Calculations on interstitial Zn in β-Si3N4 in P63/m with r2SCAN with HSE06 band edges yield an ε(+/2+) − E_v of 2.44 eV, an E_c − ε(+/2+) of 3.32 eV, an ε(0/+) − E_v of 3.04 eV, an E_c − ε(0/+) of 2.73 eV, an ε(2-/0) − E_v of 5.49 eV and an E_c − ε(2-/0) of 0.28 eV.
With HSE06, we obtain for a magnesium atom occupying an actinium lattice site in AcBi3S6 in P21/m an ε(-/+) − E_v of 0.83 eV and an E_c − ε(-/+) of 1.21 eV.
Calculations on Na on Si's site in 3C-SiC in F-43m with HSE06 (remark: further charges may be stable) yield an ε(-/0) − E_v of 1.68 eV, an E_c − ε(-/0) of 0.55 eV, an ε(2-/-) − E_v of 1.98 eV and an E_c − ε(2-/-) of 0.25 eV.
With HSE06, we obtain for interstitial H in BaAgScSe3 in P21/m an ε(-/+) − E_v of 0.95 eV and an E_c − ε(-/+) of 0.47 eV.